DFT results

DFT (r2SCAN) predicts that B(i) diffusion in ruthenium monoaluminide (RuAl) (Pm-3m, no. 221) (remark: not checked against measurements) has an activation barrier for 3D migration neglecting zero-point vibrational energy of 1.40 eV and a zero-point-corrected energy barrier to three-dimensional migration of 1.36 eV. LAK on r2SCAN geometries gives a Zn atom (bonded to 4 O; 2.62 Å from the defect) at interstitial H (charge +1; as a hydroxyl; nearest metals Zn at 2.3 Å, Zn at 2.4 Å, Zn at 2.5 Å, Zn at 2.6 Å and Zn at 2.7 Å) in amorphous In-Zn oxide (In:Zn = 1:3) (remark: such values missed their lab check; a learned potential made the glass) a C_Q (e²qQ/h) of ⁶⁷Zn of 17.6 MHz. DFT (r2SCAN) predicts that Mo substituting for Al (Mo(Al)) in ordered Ga0.25Al0.75P (P-43m, no. 215) (chemically ordered alloy) (remark: this charge state isn't settled) has a closest molybdenum–phosphorus distance, charge state 0 of 2.37 Å and a Mo off-site displacement, q = 0 of 0.01 Å. PBE0-D3(BJ)//ωB97X-D3(BJ) gives the gas-phase electron–AlF2I collision process yielding the AlF2⁺ fragment ion, a neutral I atom and 2 free electrons (remark: not checked against measurements) a 0 K thermochemical threshold energy of 12.20 eV. hybrid DFT (HSE06) predicts that a Zr interstitial (Zr(i)) in cubic diamond (carbon) (in the lowest-energy configuration along its migration path) (remark: depends on the cell's size; the same calculation in r2SCAN missed its lab check) has a defect relaxation volume for q = 0 of 27.2 Å^3. PBEsol ΔSCF on r2SCAN+rVV10 geometries predicts that a C atom (bonded to 2 H, C and S) of intact adsorbed EtSH on amorphous HfO2 bearing 6.7 OH groups per square nanometer (adsorption density 0.84 nm⁻²) (remark: not checked against measurements; one small patch, and a learned potential made the glass) has a core-level C 1s binding-energy shift (relative to C bonded to 2 H, C and S in gaseous EtSH) of -1.25 eV. ωB97M-V//ωB97X-D3(BJ) gives the gas-phase dissociation SbH2(SiMe3)⁺ → SbH2 + SiMe3⁺ (remark: not checked against measurements) a reaction energy for dissociation at 0 K of 0.88 eV. optB88-vdW//r2SCAN+rVV10 predicts that SiH3(NSi2H6) adsorbed on a full inhibitor layer of (dimethylamino)trimethylsilane (bound by SiMe3(NMe2) → SiC5H14N* + ½ H2; 2.0 per nm²), less one molecule per cell, on bare W(110) surface (in-plane cell area 1.48 nm²) (remark: not checked against measurements) has a molecular E_ads, negative for exothermic adsorption of -5.45 eV. ωB97M-V/C-PCM//B3LYP-D4 predicts that the aqueous cleavage of the Si-Ge bond of Si(GeH3)3-GeH3 (a cluster model of SiGe) by HF2⁻ (3 further explicit waters, etchant at 1 mol/L, associative path) (remark: this method missed its lab check; ωB97M-V's barriers for Ge and SiGe are far above those from measured etch rates) has an activation free energy at 25 °C (largest rise from the reactants or any earlier minimum) of 100.1 kJ/mol and a log10 k (Eyring, per bond, k in s⁻¹, 25 °C, 1 M etchant) of -4.7. DFT (r2SCAN) gives an O atom (bonded to 2 Ga and 1 Zn at 1.84 to 1.92 Å) (the higher in coupling of 2 such) in amorphous In-Ga-Zn-O (In:Ga:Zn = 1:3:2) (defect-free, melt-quenched sample 5) (remark: such values missed their lab check; a learned potential made the glass) an oxygen-17 quadrupolar coupling C_Q of 4.81 MHz and a quadrupolar asymmetry parameter η_Q of 0.25. r2SCAN+rVV10 predicts that Hf-doped rutile TiO2 (4 Hf replacing Ti in 8 formula units) (one special quasirandom structure, stress-free, monoclinic Cm) (remark: not checked against measurements) has an oxygen character of the valence-band-edge states of 0.99, a CBM Ti fraction of 0.86, a CBM Hf fraction of 0.08 and a CBM O fraction of 0.06. rev-vdW-DF2 predicts that the band of the antisymmetric C-H stretch of CH3 bonded to N (the higher in wavenumber of 2 such; 2 modes per cell) at the reacting site after the step N-H* + Hf(NEtMe)4 → N-Hf(NEtMe)3* + HNEtMe on (10-10) surface of AlN with one NH2 group bonded to each outermost aluminum and one hydrogen atom to each outermost nitrogen (0.9 nm² per periodic cell) (remark: the product may have lower forms) has a mean length of the bonds involved in the stretch of 1.102 Å.